Calculated properties

r2SCAN+rVV10 gives C₁₂H₈Br₂O (space group Ccc2) a quadrupole coupling size (Br) of 563 MHz and a highest NQR line (Br) of 282 MHz.
r2SCAN meta-GGA predicts that HfTi₂Zr₆ (space group P6/mmm) has a quadrupole coupling size (Zr) of 26.4 MHz, a highest NQR line (Zr) of 7.70 MHz, a field gradient Vzz (Ti) of -1.56 ×10²¹ V/m², a field gradient's asymmetry (Ti) of 0.00, a quadrupole coupling size (Ti) of 9.33 MHz and a highest NQR line (Ti) of 2.00 MHz.
r2SCAN meta-GGA predicts that S₃TiV (space group R-3) has a quadrupole coupling size (V) of 0.649 MHz, a highest NQR line (V) of 0.139 MHz, a field gradient Vzz (S) of -3.14 ×10²¹ V/m², a field gradient's asymmetry (S) of 0.21, a quadrupole coupling size (S) of 5.27 MHz and a highest NQR line (S) of 2.65 MHz.
r2SCAN meta-GGA gives BiGaPd₂Zr₂ (space group I-42d) a quadrupole coupling size (Ga) of 4.87 MHz, a highest NQR line (Ga) of 2.44 MHz, a field gradient Vzz (Bi) of 4.73 ×10²¹ V/m², a field gradient's asymmetry (Bi) of 0.00, a quadrupole coupling size (Bi) of 48.3 MHz and a highest NQR line (Bi) of 8.05 MHz.
r2SCAN+rVV10 gives Cs₂Cu₂PaSe₄ (space group C2/m) a quadrupole coupling size (Cu) of 7.67 MHz and a highest NQR line (Cu) of 4.29 MHz.
r2SCAN+U gives AmCu₂F₈Na (space group I422) a quadrupole coupling size (Cu) of 85.9 MHz, a highest NQR line (Cu) of 43.0 MHz, a field gradient Vzz (F) of 8.09 ×10²¹ V/m² and a field gradient's asymmetry (F) of 0.34.
r2SCAN meta-GGA gives BaCl₂EuH₂O₂ (space group P3m1) a quadrupole coupling size (Eu) of 319 MHz and a highest NQR line (Eu) of 95.8 MHz.
r2SCAN meta-GGA gives MnNi₉V₂ (space group P4/mmm) a quadrupole coupling size (Mn) of 4.46 MHz and a highest NQR line (Mn) of 1.34 MHz.
r2SCAN meta-GGA predicts that CuMoPt₆ (space group P4/mmm) has a quadrupole coupling size (Cu) of 3.06 MHz and a highest NQR line (Cu) of 1.53 MHz.
r2SCAN meta-GGA predicts that Al₇CaCu₂Gd₂ (space group R-3m) has a quadrupole coupling size (Gd) of 88.1 MHz, a highest NQR line (Gd) of 44.0 MHz, a field gradient Vzz (Cu) of -0.86 ×10²¹ V/m², a field gradient's asymmetry (Cu) of 0.00, a quadrupole coupling size (Cu) of 4.60 MHz and a highest NQR line (Cu) of 2.30 MHz.
r2SCAN+rVV10 predicts that Cs2K3CuSb2 (space group R-3m) has a quadrupole coupling size (Cu) of 50.1 MHz, a highest NQR line (Cu) of 25.0 MHz, a field gradient Vzz (Sb) of 2.36 ×10²¹ V/m², a field gradient's asymmetry (Sb) of 0.00, a quadrupole coupling size (Sb) of 31.0 MHz and a highest NQR line (Sb) of 9.30 MHz.
r2SCAN meta-GGA predicts that CuNZr₂ (space group Cmcm) has a quadrupole coupling size (N) of 0.477 MHz and a highest NQR line (N) of 0.418 MHz.
r2SCAN meta-GGA predicts that MnNbTi (space group Imma) has a quadrupole coupling size (Nb) of 55.9 MHz, a highest NQR line (Nb) of 9.21 MHz, a field gradient Vzz (Mn) of -1.44 ×10²¹ V/m², a field gradient's asymmetry (Mn) of 0.03, a quadrupole coupling size (Mn) of 11.5 MHz and a highest NQR line (Mn) of 3.44 MHz.
r2SCAN meta-GGA predicts that H₄Mg₂Ru (space group Cmcm) has a quadrupole coupling size (Ru) of 34.4 MHz and a highest NQR line (Ru) of 9.36 MHz.
r2SCAN meta-GGA predicts that IrTi₂Zn (space group P4/mmm) has a quadrupole coupling size (Zn) of 4.47 MHz and a highest NQR line (Zn) of 1.34 MHz.
r2SCAN meta-GGA predicts that CaNiZn (space group Pnma) has a quadrupole coupling size (Ni) of 6.68 MHz, a highest NQR line (Ni) of 3.53 MHz, a field gradient Vzz (Zn) of 2.62 ×10²¹ V/m², a field gradient's asymmetry (Zn) of 0.43, a quadrupole coupling size (Zn) of 7.72 MHz and a highest NQR line (Zn) of 2.24 MHz.
r2SCAN+U predicts that Ca₂GdMoO₆ (space group P2₁/c) has a quadrupole coupling size (Gd) of 295 MHz, a highest NQR line (Gd) of 169 MHz, a field gradient Vzz (Mo) of 6.70 ×10²¹ V/m², a field gradient's asymmetry (Mo) of 0.34, a quadrupole coupling size (Mo) of 3.57 MHz and a highest NQR line (Mo) of 1.05 MHz.
r2SCAN+rVV10 predicts that RbKCeBr6 (space group P-31c) has a quadrupole coupling size (K) of 0.983 MHz, a highest NQR line (K) of 0.491 MHz, a field gradient Vzz (Ce) of 0.63 ×10²¹ V/m², a field gradient's asymmetry (Ce) of 0.00, a field gradient Vzz (Br) of 8.85 ×10²¹ V/m² and a field gradient's asymmetry (Br) of 0.25.
r2SCAN meta-GGA gives Ca3NiIn3Sn2 (space group P-62m) a quadrupole coupling size (Ni) of 16.9 MHz, a highest NQR line (Ni) of 8.44 MHz, a field gradient Vzz (In) of -9.39 ×10²¹ V/m², a field gradient's asymmetry (In) of 0.05, a quadrupole coupling size (In) of 175 MHz and a highest NQR line (In) of 29.2 MHz.
r2SCAN meta-GGA predicts that Cr₂NpRb₂S₆ (space group C2/m) has a quadrupole coupling size (Cr) of 2.19 MHz and a highest NQR line (Cr) of 1.10 MHz.
r2SCAN meta-GGA gives AlLa₂Sn₈ (space group P4/mmm) a quadrupole coupling size (Al) of 1.81 MHz and a highest NQR line (Al) of 0.542 MHz.
r2SCAN meta-GGA predicts that GeNSr₂Zn (space group P2₁/m) has a quadrupole coupling size (Ge) of 74.4 MHz, a highest NQR line (Ge) of 12.3 MHz, a field gradient Vzz (N) of 2.06 ×10²¹ V/m², a field gradient's asymmetry (N) of 0.17, a quadrupole coupling size (N) of 1.02 MHz and a highest NQR line (N) of 0.808 MHz.
r2SCAN meta-GGA gives η-Ni₂OTi₄ a quadrupole coupling size (O) of 0.199 MHz and a highest NQR line (O) of 0.060 MHz.
r2SCAN+U gives AtCuO₆Sr₂ (space group I4/m) a quadrupole coupling size (Cu) of 84.2 MHz, a highest NQR line (Cu) of 42.1 MHz, a field gradient Vzz (At) of -15.6 ×10²¹ V/m² and a field gradient's asymmetry (At) of 0.00.
r2SCAN+rVV10 predicts that C15H10CsNO5 (space group P21) has a quadrupole coupling size (N) of 3.30 MHz and a highest NQR line (N) of 2.50 MHz.
r2SCAN meta-GGA predicts that Ni₂RuV (space group I-4m2) has a quadrupole coupling size (Ru) of 36.9 MHz and a highest NQR line (Ru) of 11.1 MHz.
r2SCAN meta-GGA predicts that ErK₃O₆Sb₂ (space group P-3m1) has a quadrupole coupling size (O) of 4.70 MHz and a highest NQR line (O) of 1.40 MHz.
r2SCAN meta-GGA gives Hf3Zr3CuSb2 (space group P-62m) a quadrupole coupling size (Zr) of 26.0 MHz, a highest NQR line (Zr) of 7.06 MHz, a field gradient Vzz (Cu) of 0.17 ×10²¹ V/m², a field gradient's asymmetry (Cu) of 0.00, a quadrupole coupling size (Cu) of 0.901 MHz and a highest NQR line (Cu) of 0.450 MHz.
r2SCAN meta-GGA gives double perovskite Ca₂InO₆Sb a quadrupole coupling size (In) of 39.2 MHz, a highest NQR line (In) of 6.18 MHz, a field gradient Vzz (Sb) of -1.41 ×10²¹ V/m², a field gradient's asymmetry (Sb) of 0.88, a quadrupole coupling size (Sb) of 18.5 MHz and a highest NQR line (Sb) of 5.00 MHz.
r2SCAN+rVV10 gives CuC10N3H9Cl2 (space group C2) a quadrupole coupling size (Cl) of 23.9 MHz and a highest NQR line (Cl) of 12.0 MHz.
r2SCAN meta-GGA predicts that B₄CrV (space group P6/mmm) has a quadrupole coupling size (Cr) of 8.49 MHz, a highest NQR line (Cr) of 4.25 MHz, a field gradient Vzz (B) of 0.43 ×10²¹ V/m², a field gradient's asymmetry (B) of 0.00, a quadrupole coupling size (B) of 0.423 MHz and a highest NQR line (B) of 0.212 MHz.
r2SCAN+rVV10 gives C₈H₅BF₃IO₄ (space group P-1) a quadrupole coupling size (I) of 2430 MHz and a highest NQR line (I) of 659 MHz.